Calculated properties

short-circuited V(001)/KNbO₃(001)/V(001) capacitor with a tetragonal P4mm film, monodomain ferroelectric of 17 cation planes with NbO₂ terminations, bcc vanadium epitaxially strained to it, atomically sharp interfaces by PBEsol with a finer k-mesh on r²SCAN+rVV10 geometries (remark: the same calculation in r2SCAN+rVV10 missed its lab check; the electrode is strained by up to 5.8%; sensitive to spin; carriers spilled into the film in r2SCAN+rVV10, so barriers and fields reflect a pinned band edge, not the interface; includes any change in the interface's bonding) => change in electron Schottky barrier height on polarization reversal (P away from minus toward the electrode) 0.58 eV
a shorted capacitor of tetragonal (P4mm) BaTiO3 (001) between LaO-ended LaNiO3(001) electrodes, 17 cation planes thick, ending in TiO2, cubic perovskite LaNiO3 strained to fit the film, abrupt single-domain model by PBEsol on r²SCAN+rVV10 geometries (remark: the same calculation in r2SCAN+rVV10 missed its lab check; carriers spilled into the film in r2SCAN+rVV10, so barriers and fields reflect a pinned band edge, not the interface; includes any change in the interface's bonding) => change in electron Schottky barrier height on polarization reversal (P away from minus toward the electrode) 0.84 eV
wurtzite-phase GaN(0001) film with top and bottom NiAl(110) electrodes shorted together, t_FE = 8 cation layers, NiAl (CsCl type) strained to match the FE, single domain, abrupt metal/FE interfaces by RPBE on r²SCAN+rVV10 geometries (remark: the same calculation in r2SCAN+rVV10 missed its lab check; a band edge is near the Fermi level in r2SCAN+rVV10, so carriers may spill into the film; includes any change in the interface's bonding) => change in electron Schottky barrier height on polarization reversal (P away from minus toward the electrode) -0.78 eV
ferroelectric Pca2_1 Hf₀.₅Zr₀.₅O₂(001) film sandwiched between Mo(110) electrodes under short-circuit conditions, 8 cation layers, chemically ordered alloy, +2% biaxial epitaxial strain, body-centered cubic Mo strained into lattice match with the film, sharp-interface monodomain model, P relative to Fm-3m fluorite by PBEsol on r²SCAN+rVV10 geometries (remark: the same calculation in r2SCAN+rVV10 missed its lab check; includes any change in the interface's bonding) => change in electron Schottky barrier height on polarization reversal (P away from minus toward the electrode) 0.09 eV
short-circuited Pt(001)/BaTiO₃(001)/Pt(001) capacitor with a tetragonal P4mm film, single-domain TiO₂-terminated slab at -2% biaxial misfit strain, 17 cation layers thick, fcc Pt constrained to the slab's in-plane lattice, abrupt contacts by PBEsol with a finer k-mesh on r²SCAN+rVV10 geometries (remark: the same calculation in r2SCAN+rVV10 missed its lab check; sensitive to the k-mesh; carriers spilled into the film in r2SCAN+rVV10, so barriers and fields reflect a pinned band edge, not the interface; includes any change in the interface's bonding) => change in electron Schottky barrier height on polarization reversal (P away from minus toward the electrode) 0.57 eV
ferroelectric orthorhombic (Pca2_1) HfO₂(111) sandwiched between short-circuited Al(111) electrodes, 6 cation monolayers, single-domain state, abrupt contacts to face-centred cubic Al strained onto the film, P defined relative to centrosymmetric cubic fluorite by PBEsol with a finer k-mesh on r²SCAN+rVV10 geometries (remark: the same calculation in r2SCAN+rVV10 missed its lab check; includes any change in the interface's bonding) => change in electron Schottky barrier height on polarization reversal (P away from minus toward the electrode) -0.15 eV
(001)-oriented polar orthorhombic Hf₀.₅Zr₀.₅O₂ (space group Pca2_1) between short-circuited titanium-terminated TiN(111) electrodes, 8 cation planes thick, ordered alloy, rock-salt TiN strained to fit the film, abrupt single-domain model, polarization counted from cubic fluorite, with 1/6 O removed for each outermost cation at its top interface, at the bottom electrode by PBEsol with a finer k-mesh on r²SCAN+rVV10 geometries (remark: the same calculation in r2SCAN+rVV10 missed its lab check; a band edge is near the Fermi level in r2SCAN+rVV10, so carriers may spill into the film; includes any change in the interface's bonding) => change in electron Schottky barrier height on polarization reversal (P away from minus toward the electrode) 0.25 eV
RhAl(110)/Pca2_1-Hf₀.₅Zr₀.₅O₂(001)/RhAl(110) heterostructure under short-circuit boundary conditions, single-domain ordered-alloy film of 8 cation layers, abrupt interfaces, CsCl-type RhAl coherently strained to the film, cubic fluorite as the polarization reference by LDA on r²SCAN+rVV10 geometries (remark: the same calculation in r2SCAN+rVV10 missed its lab check; includes any change in the interface's bonding) => change in electron Schottky barrier height on polarization reversal (P away from minus toward the electrode) -0.38 eV
FE BaTiO₃ (tetragonal, P4mm, (001) orientation) between the Ru-terminated faces of two RuAl(001) electrodes shorted together, 17-cation-layer film, TiO₂ termination, CsCl-structured RuAl strained to the film lattice, abrupt monodomain model by PBEsol with a finer k-mesh on r²SCAN+rVV10 geometries (remark: the same calculation in r2SCAN+rVV10 missed its lab check; the electrode is strained by up to 5.9%; carriers spilled into the film in r2SCAN+rVV10, so barriers and fields reflect a pinned band edge, not the interface; includes any change in the interface's bonding) => change in electron Schottky barrier height on polarization reversal (P away from minus toward the electrode) 0.53 eV
a shorted capacitor of tetragonal (P4mm) PbZr0.5Ti0.5O3 (001) between VO2-ended SrVO3(001) electrodes, 17 cation planes thick, ending in PbO, ordered alloy, cubic perovskite SrVO3 strained to fit the film, abrupt single-domain model by RPBE on r²SCAN+rVV10 geometries (remark: the same calculation in r2SCAN+rVV10 missed its lab check; sensitive to spin; a band edge is near the Fermi level in r2SCAN+rVV10, so carriers may spill into the film; includes any change in the interface's bonding) => change in electron Schottky barrier height on polarization reversal (P away from minus toward the electrode) 1.12 eV
a shorted capacitor of tetragonal (P4mm) PbTiO3 (001) between Pt(001) electrodes, 16 cation planes thick, ending in TiO2 below and PbO above, fcc Pt strained to fit the film, abrupt single-domain model, at the top electrode by RPBE on r²SCAN+rVV10 geometries (remark: the same calculation in r2SCAN+rVV10 missed its lab check; a band edge is near the Fermi level in r2SCAN+rVV10, so carriers may spill into the film; includes any change in the interface's bonding) => change in electron Schottky barrier height on polarization reversal (P away from minus toward the electrode) 0.25 eV
short-circuited RuO₂(101)/wz-ZnO(0001)/RuO₂(101) heterostructure with each electrode terminated by its O plane, 8 cation planes thick, rutile RuO2 strained to fit the film, abrupt single-domain model by PBEsol on r²SCAN+rVV10 geometries (remark: the same calculation in r2SCAN+rVV10 missed its lab check; carriers spilled into the film in r2SCAN+rVV10, so barriers and fields reflect a pinned band edge, not the interface; includes any change in the interface's bonding) => change in electron Schottky barrier height on polarization reversal (P away from minus toward the electrode) 1.07 eV
a shorted capacitor of tetragonal (P4mm) BaTiO3 (001) between SrO-ended SrRuO3(001) electrodes, 21 cation planes thick, ending in TiO2, cubic perovskite SrRuO3 strained to fit the film, abrupt single-domain model by r²SCAN+rVV10 (remark: this method missed its lab check; includes any change in the interface's bonding) => change in electron Schottky barrier height on polarization reversal (P away from minus toward the electrode) 0.86 eV, Δφ_Bn on switching P from pointing toward the electrode to pointing away from it, scaled to the thick-film limit 1.23 eV, effective screening length of the metal–ferroelectric interface 0.159 angstrom
short-circuited Al(111)/wurtzite Al₀.₆₇Sc₀.₃₃N(0001)/Al(111) capacitor, 8 cation planes thick, ordered alloy with zigzag chains of the rarer cation, fcc Al strained to fit the film, abrupt single-domain model, with 1/3 O added for each outermost cation at its top interface, at the top electrode by LDA on r²SCAN+rVV10 geometries (remark: the same calculation in r2SCAN+rVV10 missed its lab check; an electrode reconstructed; includes any change in the interface's bonding) => change in electron Schottky barrier height on polarization reversal (P away from minus toward the electrode) 0.97 eV
P4mm PbTiO₃(001) ferroelectric capacitor with SrO-terminated SrRuO₃(001) top and bottom electrodes in short circuit, 17 cation planes thick, ending in TiO2, cubic perovskite SrRuO3 strained to fit the film, abrupt single-domain model, with Zr in place of all the outermost cations at its top interface, at the bottom electrode by TASK on r²SCAN+rVV10 geometries (remark: the same calculation in r2SCAN+rVV10 missed its lab check; sensitive to spin; a band edge is near the Fermi level in r2SCAN+rVV10, so carriers may spill into the film; carriers spilled into the film in r2SCAN+rVV10, so barriers and fields reflect a pinned band edge, not the interface; includes any change in the interface's bonding) => change in electron Schottky barrier height on polarization reversal (P away from minus toward the electrode) 2.44 eV
short-circuited Cr(001)/PbTiO₃(001)/Cr(001) capacitor with a tetragonal P4mm film, monodomain ferroelectric of 17 cation planes with PbO terminations, bcc chromium epitaxially strained to it, atomically sharp interfaces by r²SCAN+rVV10 (remark: this method missed its lab check; carriers spilled into the film in r2SCAN+rVV10, so barriers and fields reflect a pinned band edge, not the interface; includes any change in the interface's bonding) => change in electron Schottky barrier height on polarization reversal (P away from minus toward the electrode) -0.17 eV, Δφ_Bn on switching P from pointing toward the electrode to pointing away from it, scaled to the thick-film limit -0.16 eV, effective screening length of the metal–ferroelectric interface -0.008 angstrom